amorphous In-Ga-Zn oxide (In:Ga:Zn = 1:2:1), O atom (bonded to 1 In, 2 Ga and 1 Zn; 3.88 Å from the defect) at an O vacancy with one H 2.4 Å away (charge -1; as H on metal; the missing O was bonded to 3 Ga; the metals nearest to the vacant site are Ga at 1.4 Å, Zn at 2.0 Å, Ga at 2.3 Å, Zn at 3.0 Å and Ga at 3.2 Å)
functional: r2SCAN
remark: such values missed their lab check; a learned potential made the glass; metals trap two of the electrons, and in HSE06 such forms are almost never as stable as charge +1
quadrupole coupling C_Q of ¹⁷O: 1.97 MHz
field-gradient asymmetry η: 0.62

amorphous In-Zn oxide (In:Zn = 1:2), O atom (bonded to 3 In and 1 Zn; 3.90 Å from the defect) at interstitial H (charge +1; as a hydroxyl; nearest metals Zn at 2.4 Å, Zn at 2.4 Å, Zn at 2.5 Å, Zn at 2.6 Å and In at 2.8 Å)
functional: r2SCAN
remark: such values missed their lab check; a learned potential made the glass
quadrupole coupling C_Q of ¹⁷O: -1.85 MHz
field-gradient asymmetry η: 0.44

a-In–Ga–Zn–O with cation ratio In:Ga:Zn = 2:3:1, O atom (bonded to 2 Ga and 1 Zn at 1.81 to 1.96 Å), no defects, quench #7
functional: r2SCAN
remark: such values missed their lab check; a learned potential made the glass
quadrupole coupling C_Q of ¹⁷O: 4.21 MHz
field-gradient asymmetry η: 0.60

amorphous Ga-Zn oxide (Ga:Zn = 1:5), O atom (bonded to 1 Ga and 3 Zn; 3.93 Å from the defect) at interstitial H (charge -1; as a hydroxyl; nearest metals Zn at 2.3 Å, Zn at 2.3 Å, Zn at 2.4 Å, Zn at 2.4 Å and Zn at 2.5 Å)
functional: LAK on r²SCAN geometries
remark: such values missed their lab check; a learned potential made the glass; it may ionize in a larger cell; metals trap two of the electrons, and in HSE06 such forms are almost never as stable as charge +1; includes a lasting rearrangement of the glass
quadrupole coupling C_Q of ¹⁷O: -2.49 MHz